We ran r2SCAN+rVV10 on the reaction Ru(cymene)(chd) → Ru(cymene)* + chd* (Ru(cymene)(chd) = (1,3-cyclohexadiene)(p-cymene)ruthenium) at a full inhibitor layer of bis(dimethylamino)dimethylsilane (bound by SiMe2(NMe2)2 → SiC4H12N* + C2H6N*; 1.1 per nm²), less one molecule per cell, on clean TiN(100) surface (1.78 nm² cell) and found that its Bader charge of the reacting Ti atom at the transition state is 1.82 e, its Bader charge of the reacting N atom at the transition state is -1.66 e and its Bader charge of the reacting Ru atom at the transition state is -0.07 e.

When tris(dimethylamino)silane adsorbed on a full inhibitor layer of aniline (bound by aniline → C6H6N* + ½ H2; 2.7 per nm²) on clean (110) surface of tungsten (1.48 nm² cell) is calculated with transition-state theory on rev-vdW-DF2//r2SCAN+rVV10 (remark: not checked against measurements; with estimated vibrations), the activation energy of non-dissociative desorption at 250 °C (Arrhenius) is 0.62 eV, the log10 of the molecular desorption rate constant in s⁻¹ at 150 °C is 11.0 and the log10 of the molecular desorption rate constant in s⁻¹ at 250 °C is 12.4.

When the reaction Co(iPr-amd)2 → C16H33CoN4* + H* (by C-H scission; Co(iPr-amd)2 = bis(N,N'-diisopropylacetamidinato)cobalt) on clean (0001) surface of ruthenium (1.57 nm² cell) is calculated with r2SCAN+rVV10 (remark: this method missed its lab check on barriers; the adsorbed molecule has a nearly broken bond), the reaction barrier from the adsorbed state is 0.46 eV.

When the reaction [C4H10O3Si]H* + Hf(NMe2)4 → [C4H10O3Si]Hf(NMe2)3* + HNMe2 (Hf(NMe2)4 = tetrakis(dimethylamido)hafnium) at a full inhibitor layer of butyltrihydroxysilane (bound by Si(nBu)(OH)3 + OH* → SiC4H11O3* + H2O; 4.2 per nm²), less one molecule per cell, on a-HfO2 (6.7 OH/nm²) (1.19 nm² cell) is calculated with optB88-vdW//r2SCAN+rVV10 (remark: not checked against measurements; one patch of a glass that a learned potential made; the reference layer relaxed to a lower form), the transition-state energy relative to the separated reactants is -1.09 eV, the reaction barrier from the adsorbed state is 0.15 eV, the ΔE, separated reactants → adsorbed products is -2.13 eV and the reaction energy from the separated reactants to the separated products is -1.46 eV.